Calculations on a film with its surfaces parallel to the (100) planes of Cu1 O2 Sr1 (about 9 Å thick, with Zn for the outermost Cu) with DFT-PBEsol yield a DOS near EF (about ±0.2 eV) of 0.315 states/eV per atom and a maximum local spin moment of 0.043 Bohr magnetons.
With DFT (LDA), we obtain for Al1 Au1 Hf1 (space group P63/mmc) a DOS near EF (about ±0.2 eV) of 0.753 states/eV per atom.
Calculations on the (1 0 1) surface plane of Ba5 In4 Mg4 (space group C2/m) (9.4 Å film) with DFT-r2SCAN (remark: doubtful: the cells may differ in a second way, such as a distortion that only some of them made, so their differences needn't come from the stated change) yield a DOS near EF (about ±0.2 eV) of 0.593 states/eV per atom.
With rVV10, we obtain for Mn1 Pd1 Te2 (space group R3m) a DOS near EF (about ±0.2 eV) of 0.470 states/eV per atom, a mean Fermi velocity ⟨vF⟩ of 4.633 10⁵ m/s, a spin polarization P close to the Fermi level of 30.32 % and a maximum local spin moment of 3.698 Bohr magnetons.
Calculations on the (1 1 0) surface plane of Al4 Mn1 Pd3 (space group P4/mmm) (10.5 Å film) with DFT-HSE06 yield a DOS near EF (about ±0.2 eV) of 0.310 states/eV per atom, a spin polarization P close to the Fermi level of -14.83 % and a maximum local spin moment of 3.896 Bohr magnetons.
Calculations on the (010) surface of Hf5Ga (space group Cmmm) (6.5 Å film) with r2SCAN+SOC yield a DOS near EF (about ±0.2 eV) of 1.747 states/eV per atom.
With DFT-r2SCAN, we obtain for the (0 0 1) surface plane of Ni5 Pt2 (space group I4/mmm) (12.0 Å film) a DOS near EF (about ±0.2 eV) of 1.144 states/eV per atom, a spin polarization P close to the Fermi level of -64.62 % and a maximum local spin moment of 0.851 Bohr magnetons.
Calculations on the (0 0 1) surface plane of Au8 Hf2 Zn1 (space group Immm) (19.0 Å film) with DFT-HSE06 yield a DOS near EF (about ±0.2 eV) of 0.309 states/eV per atom.
Calculations on the (11-20) surface plane of Co1 Ni4 Pd1 (space group P3m1) (6.3 Å film) with DFT-PBEsol yield a DOS near EF (about ±0.2 eV) of 1.520 states/eV per atom, a spin polarization P close to the Fermi level of -72.58 % and a maximum local spin moment of 1.942 Bohr magnetons.
With OFR2, we obtain for K2N2Cl (space group C2/m) a DOS near EF (about ±0.2 eV) of 0.540 states/eV per atom.
With optPBE-vdW, we obtain for the (010) surface of La3Bi2Te (space group Immm) (9.8 Å film) (remark: doubtful) a DOS near EF (about ±0.2 eV) of 0.421 states/eV per atom.
With r2SCAN+SOC, we obtain for the (1 0 0) surface plane of Au3 Zr1 (space group Pmmn) (9.6 Å film) a DOS near EF (about ±0.2 eV) of 0.619 states/eV per atom.
With r2SCAN+D3(BJ), we obtain for a sheet of MgSc2Br6 (space group C2/m) (2 layers) a DOS near EF (about ±0.2 eV) of 0.644 states/eV per atom.
Calculations on the (0001) surface plane of Ca2 Ru1 Zn6 (space group P-3m1) (17.4 Å film) with DFT-r2SCAN yield a DOS near EF (about ±0.2 eV) of 0.458 states/eV per atom.
With DFT-HSE06, we obtain for the (0 1 0) surface plane of Al5 Co2 Cu2 Ir1 (space group C2/m) (6.0 Å film) a DOS near EF (about ±0.2 eV) of 0.332 states/eV per atom.
Calculations on the (0001) surface plane of C2 Nb3 (space group R-3c) (7.5 Å film) with DFT-PBEsol yield a DOS near EF (about ±0.2 eV) of 0.753 states/eV per atom.